a substitutional nitrogen impurity (N_O) in an amorphous oxide of Ga and Zn in the atomic ratio 1:2 (at an O site originally bonded to Ga at 1.85 Å, Zn at 1.97 Å, Zn at 2.02 Å, Zn at 2.12 Å, Fermi level at the conduction band minimum, against ½N2 and ½O2) was studied in r²SCAN (remark: a learned potential made the glass; not checked against measurements, and a related check on crystals missed; a single hole may be bound too weakly; one site in one model), where its charged-state formation energy (q = 0) equals 4.56 eV.
SnBr4 on unpassivated, bare Cu(111) (coverage 1.14 per nm², reacted: split into SnBr2 (on Cu) and 2 × Br (on Cu), 2 Br-Sn bonds opened) was studied in rev-vdW-DF2 (remark: the same calculation in r2SCAN+rVV10 missed its lab check), where its reactive adsorption energy E_ads vs. gas-phase adsorbate (more negative = stronger binding) equals -3.78 eV.